According to DFT-PBEsol, Cd3Mg3S4Se2 (space group P3m1, No. 156) has a formation enthalpy of -1.0 eV atom⁻¹.
At the PBE+D3 level, InTe (space group P6_3/mmc, No. 194) (remark: doubtful: it includes the strain energy of another functional's geometry) shows a formation enthalpy of -0.3 eV atom⁻¹. In the lab, InTe (I4/mcm) shows a formation enthalpy of -17.2 kcal/mol, or -0.373 eV/atom (298 K).
According to r²SCAN+D3(BJ), a sheet of SnO2 (space group P-3m1) (1 layer) (remark: doubtful: it includes the strain energy of another functional's geometry) has a formation enthalpy of -1.6 eV atom⁻¹.
According to optB88-vdW, W5Ge2Si8 (space group C2/m, No. 12) (remark: doubtful: it includes the strain energy of another functional's geometry) has a formation enthalpy of -0.1 eV atom⁻¹.
According to DFT-PBE, PtNiSi2 (space group Pmn2_1, No. 31) (remark: doubtful: it includes the strain energy of another functional's geometry) has a formation enthalpy of -0.5 eV atom⁻¹.
At the PET-MAD-S 1.6 (machine-learned potential) level, TiNbCN (space group P4/mmm, No. 123) shows a formation enthalpy of -1.3 eV atom⁻¹.
According to DFT-PBEsol, TiTa2Al9 (space group C2/m) has a formation enthalpy of -0.4 eV atom⁻¹.
According to DFT-PBE, SnGeSi2O8 (space group P1, No. 1) has a formation enthalpy of -2.1 eV atom⁻¹.
At the AM05 level, PtNiGeSi (space group Pmn2_1, No. 31) (remark: doubtful: it includes the strain energy of another functional's geometry) shows a formation enthalpy of -0.6 eV atom⁻¹.
At the PET-OMAD-S (machine-learned potential) level, TaV2Nb3N6 (space group P-62m, No. 189) shows a formation enthalpy of -1.3 eV atom⁻¹.
According to DFT (LDA), HfTaC2 (space group P4/mmm, No. 123) (remark: doubtful: it includes the strain energy of another functional's geometry) has a formation enthalpy of -0.9 eV atom⁻¹.
At the MACE-MPA-0 (machine-learned potential) level, InGa6Sb7 (space group Imm2, No. 44) shows a formation enthalpy of -0.2 eV atom⁻¹.
At the r²SCAN+rVV10 level, BN (space group P-6m2, No. 187) (remark: doubtful: it includes the strain energy of another functional's geometry) shows a formation enthalpy of -1.5 eV atom⁻¹. In the lab, BN (hexagonal (graphite-like), P63/mmc) shows a formation enthalpy of -254 kJ/mol, or -1.32 eV/atom.
According to PET-MAD-S 1.6 (machine-learned potential), Cu3Si (space group I4/mmm, No. 139) has a formation enthalpy of 0.0 eV atom⁻¹. Measurements on Cu3Si (phase not stated) find a formation enthalpy of -13.6 kJ/mol.
At the LAK level, Sn3GeSi2N8 (space group Pm, No. 6) (remark: doubtful: it includes the strain energy of another functional's geometry) shows a formation enthalpy of -0.3 eV atom⁻¹.
According to BLYP, Zr2Mo3WN6 (space group Cm) (remark: doubtful: it includes the strain energy of another functional's geometry) has a formation enthalpy of -0.8 eV atom⁻¹.